Crystal; Space group; Theory; Result
CrFe2PtN; P4/mmm; r2SCAN; "maximum ρλ over the transport axes 17.9 ×10⁻¹⁶ Ω m²; current spin polarization 4 %"
Sc2AlN; P6_3/mmc; r2SCAN; maximum ρλ over the transport axes 48.0 ×10⁻¹⁶ Ω m²
YMnGa4; Cmcm; r2SCAN; maximum ρλ over the transport axes 30.1 ×10⁻¹⁶ Ω m²
LaPt2Ga5; Immm; r2SCAN; maximum ρλ over the transport axes 22.8 ×10⁻¹⁶ Ω m²
PrRuGe; P4/nmm; r2SCAN; maximum ρλ over the transport axes 17.7 ×10⁻¹⁶ Ω m²
BaAgGa2; R-3m; r2SCAN; maximum ρλ over the transport axes 30.9 ×10⁻¹⁶ Ω m²
Ti8FeAg3; P4/mmm; r2SCAN; maximum ρλ over the transport axes 40.8 ×10⁻¹⁶ Ω m²
MgNi2Zn2; P4/mbm; r2SCAN; maximum ρλ over the transport axes 14.9 ×10⁻¹⁶ Ω m²
Mn2RuTe6; P-31m; r2SCAN+rVV10; maximum ρλ over the transport axes 60.8 ×10⁻¹⁶ Ω m²
Mg8AuGa2; C2/m; r2SCAN; maximum ρλ over the transport axes 16.4 ×10⁻¹⁶ Ω m²
Rh5AuIn4; P4/mmm; r2SCAN; maximum ρλ over the transport axes 28.9 ×10⁻¹⁶ Ω m²
Mg3Rh5Si6; Pmmn; r2SCAN; maximum ρλ over the transport axes 121 ×10⁻¹⁶ Ω m²
Hf5Fe4Pt; P4/mmm; r2SCAN; maximum ρλ over the transport axes 24.2 ×10⁻¹⁶ Ω m²
Pt8Zn; I4/mmm; r2SCAN; maximum ρλ over the transport axes 7.02 ×10⁻¹⁶ Ω m²
Pd2Al5; C2/c; r2SCAN; maximum ρλ over the transport axes 27.7 ×10⁻¹⁶ Ω m²
Y2MgPd; P4/mmm; r2SCAN; maximum ρλ over the transport axes 22.0 ×10⁻¹⁶ Ω m²